Calculated properties

Q: What does PET-OMat-S (machine-learned potential) give for KScGa8 (No. 12)?
A: The isotropic shear modulus μ (Hill approximation) is 19.35 GPa, the Hill Young's modulus E_H is 51.01 GPa, the isotropic Poisson ratio (VRH) is 0.318, the polycrystalline longitudinal elastic wave velocity v_l is 3.748 km/s, the transverse acoustic velocity v_T in polycrystalline form is 1.936 km/s and the θ_D^el is 235.2 K.

Q: What does PET-OMat-S (machine-learned potential) give for ordered Zr0.5Ti0.5Ge (No. 51)?
A: The isotropic shear modulus μ (Hill approximation) is 39.68 GPa and the Hill Young's modulus E_H is 106.3 GPa.

Q: What does PBE give for NaSnP (No. 186)?
A: The isotropic shear modulus μ (Hill approximation) is 17.34 GPa, the Hill Young's modulus E_H is 43.23 GPa, the C11 is 72.12 GPa, the C12 is 14.50 GPa and the C13 is 13.67 GPa.

Task: estimate the PET-OMAD-S (machine-learned potential) result for ordered Ta0.4Nb0.6P (No. 166).
Answer: isotropic shear modulus μ (Hill approximation) 67.48 GPa, Hill Young's modulus E_H 179.3 GPa, C11 246.7 GPa, C12 131.0 GPa, C13 143.4 GPa and C33 241.7 GPa

Q: What does MACE-MPA-0 (machine-learned potential) give for Cu2NiAg (No. 160)?
A: The isotropic shear modulus μ (Hill approximation) is 44.81 GPa, the Hill Young's modulus E_H is 120.1 GPa, the C11 is 210.2 GPa, the C12 is 100.4 GPa, the C13 is 75.20 GPa and the C33 is 205.1 GPa.

Task: estimate the SevenNet-0 (machine-learned potential) result for ScInGa2S6 (No. 146).
Answer: isotropic shear modulus μ (Hill approximation) 21.05 GPa, Hill Young's modulus E_H 57.70 GPa, C11 114.3 GPa, C12 69.69 GPa, C13 50.48 GPa and C33 104.7 GPa

Q: What does SevenNet-l3i5 (machine-learned potential) give for Mg2ZrTiO6 (No. 123)?
A: The isotropic shear modulus μ (Hill approximation) is 67.92 GPa, the Hill Young's modulus E_H is 179.7 GPa, the C11 is 260.7 GPa, the C12 is 162.1 GPa, the C13 is 90.34 GPa and the C33 is 318.0 GPa.

Q: What does Tersoff (force field) give for wurtzite zinc monoxide (No. 186)?
A: The isotropic shear modulus μ (Hill approximation) is 47.50 GPa, the Hill Young's modulus E_H is 128.5 GPa, the C11 is 212.4 GPa, the C12 is 116.3 GPa, the C13 is 108.7 GPa and the C33 is 219.7 GPa.
When it is measured, the shear modulus is 45 GPa (hexagonal, polycrystal, 293 K), the Young's modulus is 129 GPa (approximate, value used for microwire), the C11 is 209.7 GPa (zincite, single crystal, 298 K), the C12 is 121.1 GPa (zincite, single crystal, 298 K), the C13 is 106.1 GPa (hexagonal) and the C33 is 221 GPa (hexagonal, single crystal, 293 K, ultrasonic).

Q: What does PET-OMat-S (machine-learned potential) give for Ga4PNSb2 (No. 82)?
A: The isotropic shear modulus μ (Hill approximation) is 45.87 GPa, the Hill Young's modulus E_H is 112.8 GPa, the C11 is 118.3 GPa, the C12 is 43.36 GPa, the C13 is 49.96 GPa and the C33 is 104.2 GPa.

Q: What does MACE-MPA-0 (machine-learned potential) give for Sr2SnNbO6 (No. 123)?
A: The isotropic shear modulus μ (Hill approximation) is 70.49 GPa, the Hill Young's modulus E_H is 179.2 GPa, the C11 is 260.8 GPa, the C12 is 61.10 GPa, the C13 is 66.99 GPa and the C33 is 262.2 GPa.

Task: estimate the PET-OMat-S (machine-learned potential) result for disilicon carbide (Si2C) (No. 227).
Answer: isotropic shear modulus μ (Hill approximation) 67.65 GPa, Hill Young's modulus E_H 166.0 GPa, C11 193.9 GPa, C12 54.96 GPa and C44 66.47 GPa

Q: What does PET-MAD-S 1.6 (machine-learned potential) give for antifluorite magnesium methanide?
A: The isotropic shear modulus μ (Hill approximation) is 74.11 GPa, the Hill Young's modulus E_H is 174.9 GPa, the C11 is 272.7 GPa, the C12 is 0.41 GPa, the C44 is 48.11 GPa and the isotropic Poisson ratio (VRH) is 0.180.

Q: What does PET-MAD-S 1.6 (machine-learned potential) give for TlGa3AlP5 (No. 160)?
A: The isotropic shear modulus μ (Hill approximation) is 41.91 GPa, the Hill Young's modulus E_H is 105.8 GPa, the C11 is 135.8 GPa, the C12 is 44.02 GPa, the C13 is 37.96 GPa and the C33 is 155.4 GPa.

Q: What does SevenNet-0 (machine-learned potential) give for HgZn4S5 (R3m)?
A: The isotropic shear modulus μ (Hill approximation) is 25.38 GPa, the Hill Young's modulus E_H is 67.25 GPa, the C11 is 99.36 GPa, the C12 is 50.24 GPa, the C13 is 40.39 GPa and the C33 is 116.2 GPa.

Q: What does SevenNet-0 (machine-learned potential) give for ZrWN2 (P3m1)?
A: The isotropic shear modulus μ (Hill approximation) is 98.33 GPa, the Hill Young's modulus E_H is 267.5 GPa, the C11 is 428.1 GPa, the C12 is 241.8 GPa, the C13 is 224.3 GPa and the C33 is 680.5 GPa.

Q: What does SevenNet-0 (machine-learned potential) give for Ag4TeO5 (P-1)?
A: The isotropic shear modulus μ (Hill approximation) is 9.30 GPa, the Hill Young's modulus E_H is 26.09 GPa, the isotropic Poisson ratio (VRH) is 0.402, the polycrystalline longitudinal elastic wave velocity v_l is 2.825 km/s, the transverse acoustic velocity v_T in polycrystalline form is 1.143 km/s and the θ_D^el is 156.6 K.

Q: What does GFN1-xTB (tight binding) give for hexagonal diamond elemental silicon (No. 194)?
A: The isotropic shear modulus μ (Hill approximation) is 44.85 GPa, the Hill Young's modulus E_H is 114.0 GPa, the ΔE vs. the cubic diamond phase is 17.49 meV per atom, the isotropic Poisson ratio (VRH) is 0.271 and the empirically estimated Vickers hardness is 6.773 GPa.
Measurements on Si (Fd-3m) find a shear modulus of 66.2 GPa, a Young's modulus of 169 GPa (along cantilever length) and a microindentation hardness of 1150 kgf/mm². Measurements on Si (phase not stated) find a Poisson's ratio of 0.22 (isotropic average).

Q: What does PBEsol give for Al3As2Sb (No. 44)?
A: The isotropic shear modulus μ (Hill approximation) is 35.25 GPa and the Hill Young's modulus E_H is 89.58 GPa.

Task: estimate the MACE-MPA-0 (machine-learned potential) result for PdNi5GeSi5 (No. 25) (remark: doubtful).
Answer: isotropic shear modulus μ (Hill approximation) 58.64 GPa, Hill Young's modulus E_H 156.9 GPa, C11 180.3 GPa, C12 148.6 GPa, C13 118.4 GPa and C33 360.9 GPa

Task: estimate the PBE result for ordered GaP0.8As0.2 (No. 44) (with the lattice vectors of Al5P4As).
Answer: isotropic shear modulus μ (Hill approximation) 49.10 GPa and Hill Young's modulus E_H 120.5 GPa

Q: What does PBEsol give for ordered LiCl0.5Br0.5 (No. 166)?
A: The isotropic shear modulus μ (Hill approximation) is 22.67 GPa, the Hill Young's modulus E_H is 54.78 GPa, the C11 is 61.20 GPa, the C12 is 16.53 GPa and the C13 is 16.92 GPa.

Q: What does Stillinger-Weber (force field) give for ordered ZnS0.5Te0.5 (No. 115)?
A: The isotropic shear modulus μ (Hill approximation) is 33.87 GPa, the Hill Young's modulus E_H is 90.18 GPa, the C11 is 159.1 GPa, the C12 is 59.64 GPa, the C13 is 68.14 GPa and the C33 is 105.0 GPa.

Task: estimate the MACE-MPA-0 (machine-learned potential) result for Mo2Cr2CN3 (No. 164).
Answer: isotropic shear modulus μ (Hill approximation) 171.5 GPa, Hill Young's modulus E_H 448.4 GPa, Γ-point frequency of the computational cell's topmost phonon branch 657.4 cm⁻¹ and ΔE vs. P3m1 order -1.889 meV per atom

Task: estimate the PET-OMat-S (machine-learned potential) result for Sr2GaBiO6 (No. 225) (with the lattice vectors of Sr2GaTaO6).
Answer: isotropic shear modulus μ (Hill approximation) 90.09 GPa, Hill Young's modulus E_H 231.5 GPa, C11 320.9 GPa, C12 108.3 GPa, C44 80.65 GPa and isotropic Poisson ratio (VRH) 0.285